DFT results

| Crystal | Symmetry | Case | Theory | Shear modulus [GPa] | Young's modulus [GPa] |
|---|---|---|---|---|---|
| Pb2BrClF2 | P4/nmm, tetragonal | ISPIN = 1 | r²SCAN | 18 | 48 |
| NaTbSe2 | R-3m, rhombohedral | - | r2SCAN+rVV10 | 30 | 73 |
| CsCl-type LuZn | - | - | r²SCAN | 45.2 | 113 |
| Zn2AlSi2N5 | C222_1, orthorhombic | - | GGA-PBE | 118 | 295 |
| MgSn2F6 | P2_1/c, monoclinic | - | r²SCAN | 7.8 | 18.7 |
| CdNiTe | F-43m, cubic | - | r²SCAN | 31 | 84 |
| KAgO2 | C2/m, monoclinic | - | r2SCAN+rVV10 | 19 | 52 |
| CsPb2CoO6 | P-31m, trigonal | - | r2SCAN+rVV10 | 28 | 72 |
| LiNbF6 (lithium hexafluoroniobate) | P4_2/m, tetragonal | - | r²SCAN | 4 | 11 |
| Tl2ZnF8 | C2/m | - | r2SCAN+rVV10 | 30 | 79 |
| YRu2P2 | I4/mmm, tetragonal | - | r²SCAN | 107.4 | 266 |
| HfCoGe | Pnma, orthorhombic | ISPIN = 1 | r²SCAN | 95 | 243 |
| ReNi2Ir | I-4m2 | - | GGA-PBE | 119.9 | 317 |
| TaNbB2O8 | I-4m2, tetragonal | - | r2SCAN+rVV10 | 167 | 422 |
| Ag5SbTe4 | Cmc2_1, orthorhombic | - | r2SCAN+rVV10 | 13 | 34 |
| Li2ZnSi | P6_3/mmc, hexagonal | - | r²SCAN | 46 | 105 |